Calculated properties

Calculations on the aqueous cleavage of the Si-O bond of Si(OH)3-OH by water (helped by HF) (3 further explicit waters, etchant at 1 mol/L, associative path) with PBE0-D3(BJ)/SMD//B3LYP-D4 (remark: this method missed its lab check; the change with temperature is unreliable) yield a log10 of the Eyring rate constant per bond (s⁻¹) at 80 °C and 1 M etchant of -0.5.